Computed values

## Y5Sc3P8 (R-3m, No. 166)
PBEsol results
incompressibility: 96 GPa

## V8N (P4_2/mnm, No. 136)
r2SCAN results
incompressibility: 215 GPa

## rock-salt TiN (Fm-3m)
r2SCAN results
incompressibility: 296 GPa
measured: bulk modulus = 325 GPa (cubic)

## NaAl2TaO6 (R-3)
PBEsol results
incompressibility: 146 GPa